First-principles data

When ZnNiCr4O8 (space group Cm) is calculated with r2SCAN+U, the elastic constant (C11) is 296 GPa, the elastic constant (C12) is 138 GPa, the elastic constant (C13) is 138 GPa, the elastic constant (C22) is 322 GPa, the elastic constant (C23) is 137 GPa and the elastic constant (C33) is 338 GPa. When MgRhAl4 (space group Pmma) is calculated with r²SCAN, the elastic constant (C11) is 176 GPa, the elastic constant (C12) is 63.4 GPa, the elastic constant (C13) is 47.5 GPa, the elastic constant (C22) is 135 GPa, the elastic constant (C23) is 74.4 GPa and the elastic constant (C33) is 167 GPa. We ran r²SCAN on Na3LiZr2Se6 (space group C2/m) and found that its elastic constant (C44) is 25.5 GPa, its elastic constant (C55) is 25.3 GPa, its elastic constant (C66) is 28.7 GPa, its elastic constant (C15) is -3.9 GPa, its elastic constant (C25) is 4.9 GPa and its elastic constant (C35) is 0.6 GPa. When Ca3GeTe4 (space group Pmn21) is calculated with r2SCAN+rVV10, the elastic constant (C44) is 16.2 GPa, the elastic constant (C55) is 16.5 GPa and the elastic constant (C66) is 16.5 GPa. We ran r2SCAN+U on NiCr3(SO4)6 (space group R3) and found that its elastic constant (C15) is -1.2 GPa. When BaIr2In9 (space group P6/mmm) is calculated with r²SCAN, the elastic constant (C11) is 125 GPa, the elastic constant (C12) is 67.0 GPa, the elastic constant (C13) is 37.8 GPa, the elastic constant (C33) is 96.3 GPa and the elastic constant (C44) is 38.2 GPa. When RhPt2Sn4 (space group C2/m) is calculated with r²SCAN, the elastic constant (C46) is 25.0 GPa. We ran r²SCAN on Pt2Bi (space group C2/m) and found that its elastic constant (C11) is 166 GPa, its elastic constant (C12) is 114 GPa, its elastic constant (C13) is 71.7 GPa, its elastic constant (C22) is 148 GPa, its elastic constant (C23) is 55.4 GPa and its elastic constant (C33) is 62.7 GPa. When BaNiSn2Ge (space group I4mm) is calculated with r²SCAN, the elastic constant (C11) is 115 GPa, the elastic constant (C12) is 42.8 GPa, the elastic constant (C13) is 41.6 GPa, the elastic constant (C33) is 119 GPa, the elastic constant (C44) is 41.8 GPa and the elastic constant (C66) is 43.0 GPa. We ran r²SCAN on K7(P6O18)(NO3)·H2O (space group P1) and found that its elastic constant (C24) is 1.1 GPa, its elastic constant (C25) is -0.7 GPa, its elastic constant (C26) is 1.9 GPa, its elastic constant (C34) is -0.1 GPa, its elastic constant (C35) is 0.3 GPa and its elastic constant (C36) is -2.0 GPa. When MgMoB4 (space group Immm) is calculated with r²SCAN, the elastic constant (C11) is 590 GPa, the elastic constant (C12) is 67.4 GPa, the elastic constant (C13) is 112 GPa, the elastic constant (C22) is 614 GPa, the elastic constant (C23) is 99.5 GPa and the elastic constant (C33) is 400 GPa. When Zr6Sb2N (space group C2/m) is calculated with r²SCAN, the elastic constant (C46) is 14.7 GPa. When Y3HfN4 (space group Cmmm) is calculated with r²SCAN, the elastic constant (C44) is 143 GPa, the elastic constant (C55) is 154 GPa and the elastic constant (C66) is 144 GPa. We ran r²SCAN on Sc2SiS (space group Cmcm) and found that its elastic constant (C11) is 180 GPa, its elastic constant (C12) is 49.2 GPa, its elastic constant (C13) is 81.8 GPa, its elastic constant (C22) is 234 GPa, its elastic constant (C23) is 33.2 GPa and its elastic constant (C33) is 197 GPa. When Sr3Al2NbO9 (space group P-3m1) is calculated with r²SCAN, the elastic constant (C11) is 326 GPa, the elastic constant (C12) is 110 GPa, the elastic constant (C13) is 97.9 GPa, the elastic constant (C33) is 339 GPa, the elastic constant (C44) is 102 GPa and the elastic constant (C14) is 13.3 GPa. When KTaSiS5 (space group P-1) is calculated with r²SCAN, the elastic constant (C24) is -6.2 GPa, the elastic constant (C25) is 1.3 GPa, the elastic constant (C26) is -2.6 GPa, the elastic constant (C34) is -17.3 GPa, the elastic constant (C35) is 0.2 GPa and the elastic constant (C36) is 0.2 GPa. When Y4Ni4Ga (space group C2/m) is calculated with r²SCAN, the elastic constant (C44) is 28.9 GPa, the elastic constant (C55) is 35.3 GPa, the elastic constant (C66) is 29.9 GPa, the elastic constant (C15) is 3.7 GPa, the elastic constant (C25) is -2.7 GPa and the elastic constant (C35) is -2.9 GPa. When ScIn(BO3)2 (space group R-3) is calculated with r²SCAN, the elastic constant (C11) is 345 GPa, the elastic constant (C12) is 138 GPa, the elastic constant (C13) is 116 GPa, the elastic constant (C33) is 206 GPa, the elastic constant (C44) is 78.3 GPa and the elastic constant (C14) is 26.4 GPa. We ran r2SCAN+rVV10 on Al2Si2O5(OH)4 (space group Cc) and found that its elastic constant (C11) is 162 GPa, its elastic constant (C12) is 35.8 GPa, its elastic constant (C13) is 17.4 GPa, its elastic constant (C22) is 147 GPa, its elastic constant (C23) is 18.3 GPa and its elastic constant (C33) is 103 GPa. When CaSc5 (space group Cm) is calculated with r²SCAN, the elastic constant (C44) is 26.8 GPa, the elastic constant (C55) is 33.0 GPa, the elastic constant (C66) is 29.2 GPa, the elastic constant (C15) is -7.4 GPa, the elastic constant (C25) is 7.9 GPa and the elastic constant (C35) is 6.7 GPa. We ran r2SCAN+U on Cu2CoMn3(PO4)6 (space group P1) and found that its elastic constant (C45) is 1.4 GPa, its elastic constant (C46) is 3.5 GPa and its elastic constant (C56) is 6.9 GPa. We ran r²SCAN on Ca2ZrTaN4 (space group P2/m) and found that its elastic constant (C44) is 137 GPa, its elastic constant (C55) is 133 GPa, its elastic constant (C66) is 159 GPa, its elastic constant (C15) is -10.3 GPa, its elastic constant (C25) is 12.7 GPa and its elastic constant (C35) is -1.5 GPa. We ran r2SCAN+U on SrFeF5 (space group P21/c) and found that its elastic constant (C46) is -0.8 GPa. We ran r2SCAN+rVV10 on C6H8CdCl2N2 (space group P21/m) and found that its elastic constant (C46) is 0.3 GPa. We ran r2SCAN+rVV10 on C14H24AuKN2O6S2 (space group P-1) and found that its elastic constant (C45) is -0.4 GPa, its elastic constant (C46) is 0.5 GPa and its elastic constant (C56) is 0.0 GPa. When Ag2CuAuF6 (space group P-1) is calculated with r²SCAN, the elastic constant (C24) is -3.8 GPa, the elastic constant (C25) is 1.0 GPa, the elastic constant (C26) is 3.4 GPa, the elastic constant (C34) is 1.3 GPa, the elastic constant (C35) is 17.2 GPa and the elastic constant (C36) is 7.3 GPa. We ran r²SCAN on CuAu6Zn5 (space group Cmmm) and found that its elastic constant (C11) is 198 GPa, its elastic constant (C12) is 85.2 GPa, its elastic constant (C13) is 139 GPa, its elastic constant (C22) is 195 GPa, its elastic constant (C23) is 135 GPa and its elastic constant (C33) is 142 GPa. When C2H7O2N3 (space group P-1) is calculated with r2SCAN+rVV10, the elastic constant (C11) is 32.2 GPa, the elastic constant (C12) is 29.2 GPa, the elastic constant (C13) is 16.3 GPa, the elastic constant (C22) is 68.3 GPa, the elastic constant (C23) is 15.0 GPa and the elastic constant (C33) is 34.7 GPa. We ran r²SCAN on MgCd(NO2)4·2H2O (space group C2/c) and found that its elastic constant (C44) is 11.7 GPa, its elastic constant (C55) is 12.0 GPa, its elastic constant (C66) is 10.9 GPa, its elastic constant (C15) is -0.8 GPa, its elastic constant (C25) is -1.7 GPa and its elastic constant (C35) is -0.2 GPa. We ran r²SCAN on titanium (space group Fmmm) and found that its elastic constant (C44) is 7.1 GPa, its elastic constant (C55) is 56.2 GPa and its elastic constant (C66) is 51.6 GPa. We ran r2SCAN+U on KCr(C2O4)2·2H2O (space group C2/m) and found that its elastic constant (C46) is 1.6 GPa. We ran r²SCAN on silicon dioxide (space group R-3) and found that its elastic constant (C15) is 7.1 GPa.